Co3NiSi8 (space group Cmmm) (at 16 GPa) was studied in PW91, where its D(E) averaged from about 0.4 eV below to about 0.4 eV above EF equals 0.253 states/eV per atom.

Within PET-MAD-S 1.6+D3(BJ) (machine-learned potential), gamma-InSe (space group R3m) (+0.5% biaxial strain in the (0001) plane) (remark: without LO-TO splitting) is found to have a maximum zone-center phonon frequency (no LO-TO splitting) of 232 cm-1. In experiments on unstrained InSe (γ (3R), R3m), the highest zone-centre phonon is 225 cm⁻¹ (single crystal, A1 nonpolar mode, Raman scattering).

Within PBE0@PBE, β-Ge3N4 (space group P63/m) is found to have a calculated energy band gap of 4.4 eV.

Within r2SCAN+rVV10, orthorhombic Sn₃Pb₃STe₅ (space group Pmmm) (uniaxially strained by +1.5% along [001]) is found to have an elastic strain energy of 1.198 meV/atom and a σ (uniaxial, tension positive) of 0.808 GPa.

Within DFT-PBE, CuAu-ordered GaP₀.₅As₀.₅ (space group P4̄m2) ((001) plane strained biaxially by -0.5%) is found to have an elastic strain energy of 0.496 meV/atom and a half-trace of the in-plane stress tensor (compression negative) of -0.611 GPa.

Within DFT-r2SCAN, orthorhombic dysprosium ruthenium silicide DyRuSi (space group Pnma) (in the unit cell of DyCoSi) is found to have a D(E) averaged from about 0.4 eV below to about 0.4 eV above EF of 0.831 states/eV per atom, a spin polarization near EF of -32.92 % and a largest local magnetic moment (spin contribution) of 5.000 μB.

rhombohedral indium gallium oxide InGaO₃ (space group R3̄) ((0001) plane strained biaxially by -2.4%) was studied in DFT-PBEsol, where its length of lattice vector a equals 5.116 Å, its length of lattice vector c equals 14.43 Å, its density equals 7.084 g/cm3, its average nearest-neighbor distance equals 1.966 Å, its shortest Ga–neighbor distance in the first coordination shell equals 1.935 Å and its maximum first-shell Ga–neighbour separation r_max equals 2.044 Å.

WMo (space group Amm2) (+0.75% uniaxial strain along [010]) was studied in PET-OMat-S (machine-learned potential), where its elastic strain energy equals 0.982 meV/atom and its σ (uniaxial, tension positive) equals 2.702 GPa.

Within DFT-PBEsol, rhombohedral PbSiGe₂ (space group R3m) (uniaxially strained by -2% along [11̄00]) is found to have an average strain perpendicular to the loading direction of 0.560 %.

rhombohedral Ti₃Hf₂CN₄ (space group R3m) (+2.25% shear, axes [0001] and [11̄00]) was studied in DFT-PBE, where its D(E) averaged from about 0.2 eV below to about 0.2 eV above EF equals 0.354 states/eV per atom, its elastic strain energy equals 3.223 meV/atom and its shearing stress equals 4.344 GPa.

Within DFT-PBE, Sn2CdSeTe2 (space group P21/m) is found to have a mean bond length between the Cd site and its 6 nearest neighbours of 3.011 Å.

Within PBEsol0, InGaSb2 (space group P3m1) (at 1 GPa) is found to have a calculated energy band gap of 0.0 eV. When Ga0.5In0.5Sb (alloy, F-43m) at ambient pressure is measured, the band gap is 0.34 eV.